Calculated properties

trigonal Li₂ZrF₆ | GW (G₀W₀@r²SCAN) | calculated E_g (direct) 11.19 eV